DFT results

We ran PBEsol on HSE06 geometries on Cu on In's site in bixbyite In2O3 [Ia-3] (charge -1, spin 1/2, on the In site with 6 O at a mean 2.19 Å, about C2 symmetry) and found that its total copper spin population is 0.63 electrons, its total indium spin population is -0.05 electrons and its total oxygen spin population is 0.42 electrons. We ran HSE06 on the Cu_Hf defect in Hf1 O4 Zr1 [Pc, no. 7] (polar orthorhombic phase, Hf and Zr in alternate (001) planes, charge +1, spin 2, about C1 symmetry) (remark: this charge is never the stable one; a lower, rearranged state exists) and found that its total copper spin population is 1.01 electrons, its total hafnium spin population is -0.03 electrons, its total oxygen spin population is 3.04 electrons and its total zirconium spin population is -0.03 electrons. We ran DD-PBE0 on HSE06 geometries on Cu on Zn's site next to F on O's site in wurtzite ZnO [P63mc] (charge +1, spin 1/2, about Cs symmetry) and found that its total copper spin population is 0.74 electrons, its total fluorine spin population is 0.00 electrons, its total oxygen spin population is 0.24 electrons and its total zinc spin population is 0.01 electrons. When Cu on Zr's site in monoclinic ZrO2 [P21/c] (charge -2, spin 1/2, about C1 symmetry) is calculated with DD-PBE0 on HSE06 geometries, the total copper spin population is 0.72 electrons, the total oxygen spin population is 0.26 electrons and the total zirconium spin population is 0.01 electrons.